First-principles data

Be2RbBO3F2 [R32, #155], -2% uniaxial strain along [0001] by GGA-PBEsol => average electron effective mass 0.54 m_0
SnPbCs2Br6 [Fm-3m, #225] by GGA-PBEsol => average electron effective mass 0.14 m_0
InSc2Y3N6 [P2/m, #10], +1.5% uniaxial strain along [100], other dimensions held by PW91 => average electron effective mass 0.27 m_0
Cd5SeTe4 [R3m, #160], -2.4% biaxial strain in the (0001) plane by GGA-PBEsol (remark: doubtful: the gap is so narrow that the bands may be inverted) => average electron effective mass 0.05 m_0
NbPO5 [P4/nmm] by GGA-PBE => average electron effective mass 1.72 m_0
AlBi2LaO6 [R3, #146] by PW91 => average electron effective mass 0.89 m_0
Ta3VO10 [Pm], at 6 GPa by WC (remark: doubtful) => average electron effective mass 1.32 m_0
Ga2InN3 [Cm, #8], -2% biaxial strain in the (100) plane by GGA-PBE => average electron effective mass 0.08 m_0
TiZrSnS6, 2D slab by LDA => average electron effective mass 0.48 m_0
AlGa2YN4 [Pm, #6] by revTPSS => average electron effective mass 0.17 m_0
Al2CdS4 [Fd-3m, #227], on the lattice of ZnAl2S4 by GGA-PBEsol => average electron effective mass 0.44 m_0
CdSSe4 [Pmn21] by r2SCAN+D3(BJ) (remark: doubtful) => average electron effective mass 1.13 m_0